{"formula": "low-density non-crystalline InGaZnO₄ (mass density 5.53 g/cm³)", "case": "O atom (neighbours Ga at 1.91 Å (which has 4 O), Zn at 1.92 Å (2 O), Zn at 2.12 Å (4 O), In at 2.27 Å (6 O); 3.37 Å from the defect) at an O vacancy holding one H (charge 0; as H on metal; the missing O was bonded to 1 In and 2 Zn; nearest metals Zn at 1.5 Å, Zn at 2.2 Å, In at 2.3 Å, Ga at 3.0 Å and Zn at 3.4 Å)", "xc": "DFT-r2SCAN", "remark": "a learned potential made the glass; it may ionize in a larger cell; this form is never the stable one in HSE06", "N_s↑ − N_s↓ in the atom's PAW sphere [electrons]": 0.006, "l = 1 projected spin population in the atom's PAW augmentation sphere [electrons]": 0.032}